Simulation summary

PBEsol on HSE06 geometries run on rutile TiO2 (P42/mnm), substitutional Ir on the Ti site (IrTi), charge 0, spin 1/2, about C2h symmetry, nucleus: Ti with 6 O at 1.92 to 1.99 Å, 3.59 Å from the atom with the most spin, mean of 4 alike (remark: hardly checked against measurements for such a metal) finished: isotropic ⁴⁷Ti hyperfine coupling a = 0.68 MHz, axial ⁴⁷Ti hyperfine coupling b (A∥ = a + 2b) = -0.18 MHz
transition-state theory on r2SCAN+rVV10 run on single Nb adatom on TiN(111) with 1 ML of O occupying the sites of the next N layer (remark: this method missed its lab check on barriers; an idealized termination) finished: rate per path of hopping in the easiest direction (25 °C) = 6.6e-11 s⁻¹, rate per path of hopping in the easiest direction (100 °C) = 2.9e-06 s⁻¹, rate per path of hopping in the easiest direction (250 °C) = 0.58 s⁻¹, rate per path of hopping in the easiest direction (400 °C) = 500 s⁻¹
HSE06 on r2SCAN geometries run on amorphous 1:1:4 indium-gallium-zinc oxide, O atom (neighbours Zn at 1.91 Å (which has 4 O), Zn at 1.93 Å (3 O), Zn at 2.16 Å (4 O), In at 2.22 Å (6 O); 2.67 Å from the defect) at an O vacancy with one H 2.3 Å away (charge 0; as H on metal; the missing O was bonded to 1 In and 3 Zn; the metals nearest to the vacant site are Zn at 1.7 Å, Zn at 1.8 Å, Zn at 1.8 Å, In at 2.3 Å and Ga at 3.6 Å) (remark: a learned potential made the glass; it may ionize in a larger cell; this form is never the stable one in HSE06) finished: net s spin on the atom (in its PAW sphere) = 0.001 electrons, net p spin on the atom (in its PAW sphere) = 0.040 electrons
RPBE//rev-vdW-DF2 run on AlH(CH3)2* → AlH(CH3)* + CH3* on I-precovered, Al-terminated Al3Ta(110) (5.7 I/nm²), 1.4 nm² cell (remark: the layer rearranges into a higher form than its reference, and a lower one may exist; only an estimate, as no saddle converged; it binds differently on the clean surface; further bonds break past the saddle) finished: energy of the transition state less that on the clean surface, both relative to the gas = 0.70 eV
DD-PBE0 on HSE06 geometries run on wurtzite ZnO (P63mc), Na on Zn's site next to S on O's site, charge 0, spin 1/2, about C3v symmetry, nucleus: Zn with 4 O at 1.98 Å, 3.15 Å from the atom with the most spin (remark: this charge is never the stable one; the isotropic part lacks core polarization) finished: isotropic ⁶⁷Zn hyperfine coupling a = -8.04 MHz, axial ⁶⁷Zn hyperfine coupling b (A∥ = a + 2b) = 0.14 MHz
RPBE + defect scattering theory run on LiAl (Fd-3m), rearranged defect originating from O_Al (remark: not checked against measurements; may not be converged with the cell's size; a host atom left its site as it relaxed; probably only metastable against splitting into two defects) finished: residual resistivity in the dilute limit = 98.7 μΩ cm per at.%
DD-r2SCAN run on HfZrO4 (Pc), substitutional Cr on the Hf site (CrHf), net spin 1 μB at charge +1 and 2 μB at charge 0 (remark: such values missed their lab check) finished: vertical emission energy if radiative (electron capture at charge +1) = 3.80 eV, vertical photoionization energy (electron release from charge 0) = 6.25 eV
optB88-vdW//rev-vdW-DF2 run on reaction Ru(CH2CHCHCH2)(PhEt)* → Ru(CH2CHCCH2)(PhEt)* + H* on Ru(10-15) precovered with 1.2 PhEt per nm², 1.69 nm² cell, PhEt: ethylbenzene (remark: the same calculation in rev-vdW-DF2 missed its lab check on clean surfaces' barriers; it binds differently on the clean surface) finished: energy of the transition state less that on the clean surface, both relative to the gas = -0.42 eV